Calculations on the reaction Ni(TMEDA)* + 2 Cl* → Ni vacancy + NiCl2(TMEDA)(g) (TMEDA = tetramethylethylenediamine) at a top Ni atom (originally bonded to 5 Cl) on NiCl2 (10-14) (A = 1.44 nm² per surface cell) with RPBE//r2SCAN+rVV10 (remark: not checked against measurements) yield an energy to desorb the etch product of 0.15 eV. With ωB97M-V/SMD//B3LYP-D4 with no outer waters, we obtain for the aqueous conversion of [Co(NO3)(OH)(H2O)4] (octahedral, quartet, ligand bound by 1 O) to [Co(NO3)(OH)(H2O)3] (octahedral, quartet, ligand bound by 2 O) (balanced by liquid water; ligand, in any protonation state: nitrate) (remark: not checked against measurements) a standard Gibbs free energy change at 25 °C of -5.7 kJ/mol. Calculations on an In atom (with a share of the trapped electrons; neighbours O at 2.11, 2.20, 2.21 and 2.22 Å; nearest metal In at 3.11 Å; 1.69 Å from the defect) at an O vacancy (charge 0; the missing O was bonded to 3 In; nearest metals In at 1.7 Å, In at 2.0 Å, In at 2.6 Å, In at 3.8 Å and In at 3.8 Å) in a-In2O3 with HSE06 ΔSCF on r2SCAN geometries (remark: not checked against measurements; a learned potential made the glass; it may ionize in a larger cell) yield an In 3d core-level binding energy shift relative to the In average in the defect-free film of -0.31 eV. With PBEsol on r2SCAN+rVV10 geometries, we obtain for a freestanding HfO2 membrane with (110) faces and 8 cation layers, derived from the monoclinic P21/c polymorph (clean surface, 1×2 supercell) (remark: not checked against measurements) a γ_surf (mean of both faces) of 1.53 J/m2, an excess energy over the monoclinic bulk crystal (space group P21/c) of 451.6 meV per cation and an abs(E_vac(top face) − E_vac(bottom face)) of 0.00 eV. Calculations on *CH3N(CH3)CHCHN(CH3)CH3 → *CH3N(CH3)CHCN(CH3)CH3 + *H over Co(0001) with harmonic transition-state theory on RPBE//rev-vdW-DF2 (remark: the reactant is unbound in this method, so this means little) yield a log10 of the forward rate constant in s⁻¹ at 200 °C of 9.1, a log10 of the forward rate constant in s⁻¹ at 300 °C of 9.8 and a log10 of the forward rate constant in s⁻¹ at 400 °C of 10.4. Calculations on gaseous GaCl2(OMe) (name: dichloro(methoxo)gallium) with binary-encounter-Bethe (BEB) theory on Hartree-Fock orbitals with an ωB97M-V threshold (remark: not checked against measurements) yield a total electron ionization cross section at 100 eV of 12.3 Å², a total electron ionization cross section at 200 eV of 10.1 Å², a total electron ionization cross section at 500 eV of 6.15 Å² and a total electron ionization cross section at 1000 eV of 3.82 Å². Calculations on sigma-5 (310)[001] symmetric tilt grain boundary in fcc Ir with P impurity (area per solute atom of 0.94 nm²) with r²SCAN (remark: only its sign was checked against measurements) yield a Δ(2γ_int) per solute atom in the Rice-Wang model, solute in the as-cleaved position (negative = embrittling) of -1.70 eV and a ΔW_sep per unit area, no solute redistribution after cleavage of -0.29 J/m2. With rev-vdW-DF2, we obtain for the step H2* + Cl* → HCl* + H* on Ru(0001) with a preadsorbed Cl coverage of 6.9 nm⁻² (lateral cell area: 1.02 nm²) a breaking H–H bond length in the transition state of 1.33 Å, a TS H···Cl distance (bond formation) of 1.37 Å, an absolute value of the transition-state imaginary frequency, frozen slab of 49 1/cm, a Bader charge on the adsorbate in the transition state (net) of -0.26 e and a zero-point vibrational energy correction to the forward reaction barrier of 0.04 eV. Calculations on the cleavage of adsorbed CNH2 into NH2* and C* at the IrSi(011) surface terminated by Si atoms (Miller indices for b < a < c) with optB88-vdW//rev-vdW-DF2 (remark: not checked against measurements) yield a reaction energy with each species adsorbed separately of 0.60 eV. With r2SCAN+rVV10, we obtain for a surface Co atom (bonded to 7 Si, and to S of the adsorbate; 0.3 Å below the adsorbate-free surface's top heavy atom) beside intact adsorbed EtSH on clean Si-Co-Si trilayer-terminated CoSi2(111) (coverage 0.91 × 10¹⁴ cm⁻²) a min. Co-Si bond distance of 2.30 Å, a largest bond length d(Co–Si) of 2.52 Å and a Co(surface)-S(adsorbate) bond distance of 2.23 Å. Calculations on the aqueous cleavage of the Si-O bond of SiF3-OSi(CH3)3 (a cluster model of a silylated oxide or low-k film) by F⁻ (3 further explicit waters, etchant at 1 mol/L, associative path) with ωB97M-V/SMD//B3LYP-D4 (remark: this method missed its lab check) yield an Eel(product complex) − Eel(separated reactants) of -86.5 kJ/mol. With ωB97M-V//ωB97X-D3(BJ), we obtain for gaseous Ni(SiH3)Cl a ground-state spin degeneracy 2S+1 of 3. With GGA-PBEsol, we obtain for the P21/c monoclinic phase of HfO2 with Dy dopants at 18.8% of cation sites and charge-neutralizing O vacancies at 4.69% of sites (zero stress, one Hf26Dy6O61 special quasirandom structure (SQS)) (remark: not checked against measurements) a smallest pseudocubic lattice constant of 5.175 Å, an intermediate pseudocubic lattice parameter of 5.201 Å and a longest pseudocubic lattice parameter of 5.314 Å. With r2SCAN+rVV10, we obtain for a bilayer of H-MoSTe (S-Mo-Te from the bottom) on WSe2 midway between AbA BcB and AbA CaC stacking (stacking order: bottom → top, anions: uppercase, in-plane lattices: strained to match) (remark: not checked against measurements) an energy relative to AbA BcB stacking of 20.35 meV per unit cell, a vertical separation between the closest atomic planes of neighboring layers of 3.237 Å and an electrostatic potential offset between vacuum plateaus (top minus bottom) of 1415.2 mV. Calculations on V_O–2F complex near the interface of a-Al2O3 on a-In3GaZn2O8 (a-In3GaZn2O8 side of interface 2, d = 0.6 Å) with r²SCAN (remark: one site in one model; shallow levels aren't counted) yield a charge state stable throughout the band gap of amorphous In3GaZn2O8 of 0.00 e. Calculations on substitutional N on the O site in amorphous In-Zn-O (In:Zn = 5:1) (O site with d(O–Zn) = 1.90 Å and d(O–In) = 2.09, 2.22 Å in the defect-free cell) with r²SCAN (remark: a learned potential made the glass; not checked against measurements, and a related check on crystals missed; the RPA puts such levels lower in energy; one site in one model; in a larger cell the conduction band may take its electrons) yield a (+/-) thermodynamic transition level below the conduction band edge of -0.45 eV. Calculations on polar orthorhombic (space group No. 29) HfO2 co-substituted with Y (12.5% of cation sites) and Ce (6.25% of cation sites) plus compensating O-site vacancies (3.12% of O sites) (no applied stress, random alloy modelled by one Hf26Y4Ce2O62 SQS, single-domain, axis convention: 1 the longest axis, 3 parallel to P on the fluorite-referenced branch) with HSE (remark: not checked against measurements; the polar phase is strongly distorted) yield a piezoelectric modulus d33 of -1.5 pm/V, a piezoelectric modulus d31 of 4.0 pm/V, a piezoelectric modulus d32 of -1.7 pm/V, a piezoelectric modulus d15 of 2.2 pm/V, a piezoelectric modulus d24 of 11.3 pm/V and a film piezoelectric modulus d33,f under substrate clamping, along c of -1.16 pm/V. With HSE06 on r2SCAN geometries, we obtain for an O atom (bonded to 2 In and 1 Ga; 3.20 Å from the defect) at interstitial H (charge -1; as H on metal; nearest metals In at 1.8 Å, Ga at 1.9 Å, In at 2.8 Å, In at 3.0 Å and In at 3.2 Å) in amorphous In-Ga-Zn oxide (In:Ga:Zn = 3:1:1) (remark: such values missed their lab check; a learned potential made the glass; usually not the lowest form at this charge) a ¹⁷O quadrupolar coupling constant C_Q of 4.34 MHz. With RPBE//rev-vdW-DF2, we obtain for the reaction W(cyclo[CCHCHCHCHCH])* → W* + cyclo[CCHCHCHCHCH]* on Si-terminated tetragonal WSi2(112) (remark: only an estimate, as no saddle converged) a forward activation barrier from the adsorbed reactant of 1.47 eV. Calculations on a Ga atom (neighbours O at 1.87, 1.88, 1.95 and 2.01 Å; H at 2.12 Å; nearest metal Ga at 2.63 Å; 1.9 Å from the defect) at an O vacancy holding one H (charge 0; as H on metal; the missing O was bonded to 3 Ga; nearest metals Ga at 1.7 Å, Ga at 1.9 Å, Ga at 2.1 Å, Ga at 2.8 Å and Ga at 3.1 Å) in amorphous Ga2O3 with r²SCAN (remark: a learned potential made the glass; this form is never the stable one in HSE06) yield an atomic s spin population ρs in the PAW sphere of 0.060 electrons, a p-projected spin density integrated over the atomic PAW sphere of 0.044 electrons and a l = 2 spin population in the atom's PAW augmentation sphere of 0.013 electrons. Calculations on gaseous RuI2(CO)4 (name: tetracarbonyldiiodoruthenium) with ωB97M-V//ωB97X-D3(BJ) (remark: not checked against measurements; probably a little low, as the bonds to iodine come out too short) yield a vertical first electron affinity of 0.86 eV and a vertical detachment energy of the anion (weakly bound fragments) of 3.19 eV. With harmonic transition-state theory on RPBE//rev-vdW-DF2, we obtain for N(CH3)2* + SiI2* formation from SiI2N(CH3)2* on the (210) plane of TiSi with a terminating Si layer (unit cell edges b < c < a) (remark: a bond is so stretched that an adsorbate may be little more than its pieces; the barrier may be too low, as DFT didn't follow the whole path) a log10 of the reverse rate constant in s⁻¹ at 300 °C, per site at unit coverages of 3.6. With ωB97M-V//r2SCAN+rVV10, we obtain for an inhibitor layer of aniline (bound by aniline → C6H6N* + H*, opening a bond of the surface) on Si0.5Ge0.5(100)-(2×1), with one H on each dimer atom (1.22 nm² cell) (remark: r2SCAN+rVV10 missed its lab check on layers' densities and losses; this layer may not form) a saturation coverage, until sites run out or further molecules gain over 0.5 eV less than the first of 3.3 molecules per nm². With rev-vdW-DF2, we obtain for adsorbed SiH2F2 on the Mo–Si-terminated t-MoSi2(110) surface (t = tetragonal) a ΔZPVE on adsorption of -0.07 eV, a net Bader charge of the adsorbate of -0.54 e, a ΔΦ upon adsorption (1 adsorbate per 1.25 nm²) of 0.61 eV and a highest adsorbate normal-mode frequency (harmonic approximation) of 1559 1/cm.